With PBEsol, we obtain for tetragonal sodium silver fluoride Na3Ag2F5 (space group #139) a formation energy of -1.97 eV/atom.
Calculations on cubic intermetallic SrZrFe4 (space group #216) with r2SCAN yield a DOS at EF of 0.968 states/eV per atom, a degree of spin polarisation around EF of -73.90 % and a largest atomic spin magnetic moment of 2.547 μB.
Calculations on WTiCGe (space group R3m) with r2SCAN yield an electronic density of states near the Fermi level (within about 0.2 eV) of 0.565 states/eV per atom and an average Fermi velocity of 4.374 10⁵ m/s.
With PBE+D3(BJ), we obtain for trigonal selenium (Se) (space group #152) (biaxial ε∥ = -0.75%, (0001) plane) a me* of 0.08 m₀.
With TPSS, we obtain for cubic cesium strontium iodide (CsSrI3) (space group #221) a me* of 0.34 m₀.
Calculations on ZnN2H4Se (space group P21) with LDA yield a me* of 0.46 m₀.
With HSE06@PBE, we obtain for orthorhombic cadmium tin zinc oxide Cd2SnZnO4 (space group #25) a calculated min. direct gap of 2.383 eV.
Calculations on orthorhombic cadmium zinc oxide CdZn2O3 (space group #44) (biaxial ε∥ = +0.75%, (001) plane) with PET-MAD-S 1.6 (machine-learned potential) yield a softest optical mode frequency at q = 0 (negative if unstable) of 82.75 cm⁻¹.